formula; space group; system; theory; remark; result
Sr2Au3Zn5; Ibam; -; DFT-r2SCAN; -; incompressibility 66 GPa
Ba2GaGeN; P2_1/m; -; DFT-r2SCAN; -; "modulus of rigidity (G) 25 GPa; E 64 GPa"
FeRh4Si2; Pnma; -; DFT-r2SCAN; -; "modulus of rigidity (G) 81 GPa; E 216 GPa"
Ta4SiC2; P6_3/mmc; -; DFT-r2SCAN; -; "modulus of rigidity (G) 119 GPa; E 310 GPa"
CaZrNi2As2; P-3m1; -; DFT-r2SCAN; -; incompressibility 109 GPa
Nb3Mo3Al2; R32; (10-11) surface; DFT-r2SCAN; on (10−11), C next to Nb, H to Mo and Nb; CH4 dissociated-state energy with the fragments next to each other (r2SCAN meta-GGA) -0.62 eV
MnFe4Si3; Amm2; -; DFT-r2SCAN; -; formation enthalpy -0.27 eV per atom
WPd7; I4/mmm; (114) surface; DFT-r2SCAN; -; E_surf 1.65 J/m^2
BiGeTe3; P-31m; -; DFT-HSE06; -; average volume per atom 36.5 Å³ per atom
FeIr4; I4/m; dilute Mg solute; DFT-r2SCAN; -; "Mg solution enthalpy -0.72 eV; solution enthalpy ΔH_sol of Mg at the solid solubility limit 0.33 eV; volume change per Mg solute atom 2.5 Å³"
(112)-oriented Ta4GeB surface; P4/mcc; -; DFT-r2SCAN; -; work function Φ 3.86 eV
Sr2CaO3; Fddd; -; DFT-r2SCAN; -; formation enthalpy -3.04 eV per atom
Na2Se2O7; P-1; -; G0W0 with the Bethe-Salpeter equation (from r2SCAN); estimated for the indirect exciton, with the direct one at 5.00 eV; calculated G0W0+BSE optical gap 4.87 eV
(014)-oriented LaNbN2 surface; Pnma; -; DFT-r2SCAN; -; E_surf 1.55 J/m^2
(210)-oriented Heusler LiNi2Ge surface; Fm-3m; NSP calculation; DFT-r2SCAN; -; E_surf 1.50 J/m^2
DyCu2Ga2; I4/mmm; -; DFT-r2SCAN; -; formation enthalpy -0.48 eV per atom